First-principles data

formula; system; theory; remark; result
wurtzite-type ZnO with sodium substituted on 16.7% and aluminum on 16.7% of the cation sites; stress-free, one quasi-random Zn32Na8Al8O48 cell; r²SCAN+rVV10; not checked against measurements; square of the thickness-mode electromechanical coupling factor k_t 10.2 %
reaction 3 Mo(CO)6(g) + 2 Si2Cl6(g) → Mo3Si(s) + 3 SiCl4(g) + 18 CO(g); -; optB88-vdW//rev-vdW-DF2; this method missed its lab check, putting depositions too far uphill; "electronic reaction energy ΔE_r 14.05 eV; reaction Gibbs energy at 200 °C with all gaseous species at partial pressures of 1 bar 2.26 eV; reaction Gibbs energy at 300 °C with all gaseous species at partial pressures of 1 bar 0.03 eV; reaction Gibbs energy at 400 °C with all gaseous species at partial pressures of 1 bar -2.17 eV"